tetragonal Hf3AuIn2 in P4/mmm
functional: r²SCAN
interband ε2 (0.5 eV): 50
interband ε2 (0.75 eV): 54
interband ε2 (1 eV): 39
interband ε2 (1.25 eV): 29
interband ε2 (1.5 eV): 21
interband ε2 (2 eV): 13

hexagonal YRuP in P-62m
functional: r²SCAN
interband ε2 (0.5 eV): 5.0
interband ε2 (0.75 eV): 8.0
interband ε2 (1 eV): 8.9
interband ε2 (1.25 eV): 11
interband ε2 (1.5 eV): 15
interband ε2 (2 eV): 18

monoclinic La4PtPSe2 in P2/m
functional: r²SCAN+rVV10
interband ε2 (3 eV): 4.8
interband ε2 (5 eV): 6.8

cubic SrPt4Si12 in Im-3
functional: r²SCAN
interband ε2 (3 eV): 13
interband ε2 (5 eV): 8.8

ScZrRu in Cmcm
functional: r²SCAN
interband ε2 (0.5 eV): 47
interband ε2 (0.75 eV): 37
interband ε2 (1 eV): 32
interband ε2 (1.25 eV): 31
interband ε2 (1.5 eV): 28
interband ε2 (2 eV): 24

monoclinic RuAl4 in Cm
functional: r²SCAN
interband ε2 (3 eV): 22
interband ε2 (5 eV): 14

MgHfCuAu in F-43m
functional: r²SCAN
interband ε2 (0.5 eV): 37
interband ε2 (0.75 eV): 51
interband ε2 (1 eV): 37
interband ε2 (1.25 eV): 30
interband ε2 (1.5 eV): 16
interband ε2 (2 eV): 9.5

monoclinic Y6AuSe5 in C2/m
functional: r²SCAN
interband ε2 (3 eV): 3.7
interband ε2 (5 eV): 5.8